DFT results

crystal, case, theory, remark, activation barrier (from the adsorbed state) [eV], transition-state energy (relative to the separated reactants) [eV], reverse barrier (from the adsorbed products) [eV], "overall barrier (largest rise from any state to a later one, desorption included) [eV]"
Si(111) with chlorine termination, "reaction P(SiH3)3(g) + Cl* → P(SiH3)2* + SiH3Cl(g) (exchange with a surface group; the two bonds swap partners) at a surface Si atom, 1.15 nm² cell", HSE06-D3(BJ)//r2SCAN+rVV10, not checked against measurements, 2.86, 2.42, 2.32, 2.86
α-cristobalite SiO₂(101) with 4.9 single Si-OH groups per nm², "reaction Ru(chd)(CO)3 → Ru(chd)(CO)2* + CO (neutral ligand's displacement; chd = 1,3-cyclohexadiene), 1.63 nm² cell", r2SCAN+rVV10, not checked against measurements, 1.54, 0.89, 0.15, 1.57